Simulation summary

Within r²SCAN, TiCo4Cu (F-43m) (remark: doubtful) is found to have a formation energy of -0.09 eV per atom.

Nb2Os3Sn2 (R3m) was studied in HSE, where its volume equals 17.6 Å³ per atom.

La2Co4GeSb3 (P-4m2) was studied in GGA-PBEsol, where its transverse speed of sound in a polycrystal equals 2.438 km/s and its elastic Debye temperature equals 307.0 K.

Within MACE-MPA-0 (machine-learned potential), Mg2ZnCdO4 (C2/m) is found to have a lowest optical phonon at the zone centre (negative if imaginary) of 110.4 cm⁻¹.

Experimentally, Pu (Im-3m) has a bulk modulus of 21 GPa (ε (bcc), 850 K). bcc plutonium was studied in GGA-PBEsol (remark: not the ground state), where its bulk modulus equals 48 GPa.

SnGe3Se3Te (Pm) was studied in DFT-LDA, where its formation energy equals -0.19 eV per atom.

Within DFT-LDA, CsAg2TlSe2 (P-3m1) is found to have a formation energy of -0.44 eV per atom.

Within PET-OMat-S (machine-learned potential), V2Fe2PtNi3 (I4mm) is found to have a formation energy of -0.19 eV per atom.